{"compound": "PtSi(011) (axes b < a < c), Si-terminated, with an atomic F adlayer", "system": "A = 1.58 nm²", "method": "rev-vdW-DF2", "remark": "the surface itself rearranges; may be far too high, as forms that rebuild the surface were set aside", "work function at an adsorbate density of 6.3 nm⁻² [eV]": 6.26, "Bader net charge per adsorbed species (mean) at 6.3/nm² [e]": -0.84, "work function at an adsorbate density of 10.1 nm⁻² [eV]": 6.58, "Bader net charge per adsorbed species (mean) at 10.1/nm² [e]": -0.84}
{"compound": "one Na atom on a substrate-free 1T-TiS2 single layer with an isolated S vacancy in the upper atomic plane of S", "system": "as adsorbed, incident from above, supercell with 47 atoms in the sheet", "method": "r2SCAN+rVV10", "adatom-side work function [eV]": 4.62}
{"compound": "an adlayer of CH3C on Mo(321)", "system": "1.11 nm² cell", "method": "rev-vdW-DF2", "remark": "at best metastable in rev-vdW-DF2", "work function at an adsorbate density of 12.6 nm⁻² [eV]": 3.42, "Bader net charge per adsorbed species (mean) at 12.6/nm² [e]": -0.77}
{"compound": "layer of Cl adatoms on the (0001) surface of Ru", "system": "A = 1.02 nm²", "method": "rev-vdW-DF2", "work function at an adsorbate density of 1.0 nm⁻² [eV]": 5.22, "Bader net charge per adsorbed species (mean) at 1.0/nm² [e]": -0.44, "work function at an adsorbate density of 2.9 nm⁻² [eV]": 5.09, "Bader net charge per adsorbed species (mean) at 2.9/nm² [e]": -0.44, "work function at an adsorbate density of 3.9 nm⁻² [eV]": 5.07, "Bader net charge per adsorbed species (mean) at 3.9/nm² [e]": -0.44}
{"compound": "initially bare Pt(111), after adsorbing 5.0 I per nm²", "system": "0.80 nm² cell", "method": "r2SCAN+rVV10", "remark": "r2SCAN+rVV10's magnetism here may be an artefact; this method missed its lab check on level shifts", "work function [eV]": 4.45, "work function change upon surface modification [eV]": -1.34}
{"compound": "initially clean Al(111) after adsorption of 29.0 F atoms per nm²", "system": "cell area 0.83 nm²", "method": "RPBE//r2SCAN+rVV10", "remark": "a rebuilt layer, which a real surface needn't reach; r2SCAN+rVV10 missed its lab check on level shifts", "work function [eV]": 3.84, "work function change upon surface modification [eV]": -0.18}
{"compound": "copper dialuminide", "space_group": "I4/mcm", "system": "suspended (110)-oriented film, 0.57 nm in thickness,, 5 atomic planes, both surfaces truncated at the Al plane 1.35 Å above the next Al plane, ordered array of 4.9 Cl adatoms per nm² on the upper surface", "method": "DFT (r2SCAN)", "remark": "this method missed its lab check on elements' work functions", "(Φ_top + Φ_bottom)/2 [eV]": 4.46}
{"compound": "TiAl", "space_group": "P4/mmm", "system": "free-standing 0.69 nm thick (111) film, indices of the four-atom cell, 3 atomic layers", "method": "DFT (r2SCAN)", "remark": "this method missed its lab check on elements' work functions; magnetic here, unlike the bulk, perhaps spuriously", "work function [eV]": 4.37}
{"compound": "C6H6/Al3Ti(110) adlayer system with Al termination", "system": "A = 1.87 nm²", "method": "rev-vdW-DF2", "remark": "a forced packing, past saturation", "work function at an adsorbate density of 3.2 nm⁻² [eV]": 4.25}
{"compound": "disordered RuO2 layer on Ru(0001), with 3.8 OH per nm² (a model of ruthenium's native oxide)", "system": "full inhibitor layer of bis(dimethylamino)dimethylsilane (bound by SiMe2(NMe2)2 + H* → SiC4H12N* + C2H7N), 1.57 nm² cell, 1.9 molecules per nm²", "method": "r2SCAN+rVV10", "remark": "its electronic state is in doubt; one patch of a glass that a learned potential made", "work function [eV]": 4.48}
{"compound": "initially clean Ir(111) after adsorption of 11.8 S atoms per nm²", "system": "cell area 0.76 nm²", "method": "rev-vdW-DF2//r2SCAN+rVV10", "remark": "a rebuilt layer, which a real surface needn't reach; r2SCAN+rVV10 missed its lab check on level shifts", "work function [eV]": 4.98, "work function change upon surface modification [eV]": -0.79}
{"compound": "pseudomorphic Ni/Os(0001)", "system": "2 ML film", "method": "r2SCAN+rVV10", "work function [eV]": 4.38, "minimum interatomic distance between the first monolayer and substrate Os [Å]": 2.56, "Bader partial charge per atom in the first layer [e]": 0.09, "magnitude of the topmost atomic layer's Hirshfeld magnetic moment per atom (spin only) [μB]": 0.91, "surface-layer d-band centre with respect to the Fermi level [eV]": -1.64}
{"compound": "Rh(111) surface with adsorbed single Rh atoms", "system": "A = 1.01 nm²", "method": "rev-vdW-DF2", "work function at an adsorbate density of 1.0 nm⁻² [eV]": 5.03, "Bader net charge per adsorbed species (mean) at 1.0/nm² [e]": 0.01, "work function at an adsorbate density of 15.9 nm⁻² [eV]": 5.45, "Bader net charge per adsorbed species (mean) at 15.9/nm² [e]": -0.04}
{"compound": "gold", "space_group": "Fm-3m", "system": "suspended (100)-oriented film, 0.62 nm in thickness,, 3 monolayers", "method": "RPBE on rescaled r2SCAN geometries", "remark": "this method missed its lab check on elements' work functions", "work function [eV]": 4.95}
{"compound": "NO adlayer on the Si/Ti-terminated C54-TiSi2(131) surface (a < b < c)", "system": "A = 1.11 nm²", "method": "rev-vdW-DF2", "work function at an adsorbate density of 10.9 nm⁻² [eV]": 6.76, "Bader net charge per adsorbed species (mean) at 10.9/nm² [e]": -1.42}
{"compound": "pseudomorphic Pb on monolayer MoS2", "system": "1 monolayer", "method": "r2SCAN+rVV10", "work function [eV]": 4.22, "minimum interatomic distance between the first monolayer and substrate S [Å]": 3.38, "Bader partial charge per atom in the first layer [e]": 0.08, "magnitude of the topmost atomic layer's Hirshfeld magnetic moment per atom (spin only) [μB]": 0.00}